Relaxed structures from a DFT study of the reaction N2O* → NO* + N* on Ir(111) precovered with 9.7 O per nm²

They can include metastable forms and reference structures, such as a clean host or a free molecule. Learned potentials proposed many of the starting structures, and made any amorphous part.

A slab (Ir96O10), relaxed in rev-vdW-DF2 with the first 64 atoms held:
106
Lattice="10.9144 0 0 -5.4572 9.4522 0 0 0 27.5" pbc="T T F"
Ir 1.364 0.788 6
Ir 4.093 0.788 6
Ir 6.822 0.788 6
Ir 9.55 0.788 6
Ir 0 3.151 6
Ir 2.729 3.151 6
Ir 5.457 3.151 6
Ir 8.186 3.151 6
Ir -1.364 5.514 6
Ir 1.364 5.514 6
Ir 4.093 5.514 6
Ir 6.822 5.514 6
Ir -2.729 7.877 6
Ir 0 7.877 6
Ir 2.729 7.877 6
Ir 5.457 7.877 6
Ir 0 0 8.228
Ir 2.729 0 8.228
Ir 5.457 0 8.228
Ir 8.186 0 8.228
Ir -1.364 2.363 8.228
Ir 1.364 2.363 8.228
Ir 4.093 2.363 8.228
Ir 6.822 2.363 8.228
Ir -2.729 4.726 8.228
Ir 0 4.726 8.228
Ir 2.729 4.726 8.228
Ir 5.457 4.726 8.228
Ir -4.093 7.089 8.228
Ir -1.364 7.089 8.228
Ir 1.364 7.089 8.228
Ir 4.093 7.089 8.228
Ir 0 1.575 10.456
Ir 2.729 1.575 10.456
Ir 5.457 1.575 10.456
Ir 8.186 1.575 10.456
Ir -1.364 3.938 10.456
Ir 1.364 3.938 10.456
Ir 4.093 3.938 10.456
Ir 6.822 3.938 10.456
Ir -2.729 6.301 10.456
Ir 0 6.301 10.456
Ir 2.729 6.301 10.456
Ir 5.457 6.301 10.456
Ir -4.093 8.665 10.456
Ir -1.364 8.665 10.456
Ir 1.364 8.665 10.456
Ir 4.093 8.665 10.456
Ir 1.364 0.788 12.684
Ir 4.093 0.788 12.684
Ir 6.822 0.788 12.684
Ir 9.55 0.788 12.684
Ir 0 3.151 12.684
Ir 2.729 3.151 12.684
Ir 5.457 3.151 12.684
Ir 8.186 3.151 12.684
Ir -1.364 5.514 12.684
Ir 1.364 5.514 12.684
Ir 4.093 5.514 12.684
Ir 6.822 5.514 12.684
Ir -2.729 7.877 12.684
Ir 0 7.877 12.684
Ir 2.729 7.877 12.684
Ir 5.457 7.877 12.684
Ir 2.718 0.003 14.909
Ir 8.201 0.011 14.911
Ir 10.898 0.009 14.919
Ir 9.548 2.344 14.911
Ir 1.38 2.358 14.882
Ir 4.101 2.357 14.926
Ir 6.801 2.375 14.909
Ir -2.706 4.717 14.886
Ir 0.004 4.703 14.907
Ir 2.712 4.736 14.926
Ir 5.467 4.723 14.926
Ir -1.378 7.097 14.896
Ir 1.386 7.097 14.907
Ir 4.105 7.078 14.882
Ir 6.813 7.096 14.909
Ir 0.019 9.437 14.886
Ir 4.153 3.904 17.148
Ir -2.641 6.34 17.122
Ir -0.037 6.323 17.058
Ir -1.354 8.57 17.122
Ir 2.713 1.549 17.201
Ir 8.23 1.55 17.156
Ir -0.061 1.571 17.182
Ir 5.465 1.589 17.155
Ir 6.814 3.924 17.155
Ir -1.334 3.999 17.158
Ir 1.331 4.005 17.178
Ir 2.654 6.296 17.178
Ir 5.473 6.328 17.201
Ir -4.053 8.642 17.161
Ir 1.327 8.608 17.158
Ir 4.066 8.72 17.182
O 4.133 0.65 18.423
O 1.338 0.76 18.441
O 6.814 0.769 18.42
O 2.745 3.194 18.411
O 8.198 3.166 18.421
O 4.064 5.478 18.411
O 6.961 5.548 18.422
O 5.468 7.914 18.441
O -0.016 3.199 18.475
O 2.678 7.866 18.475
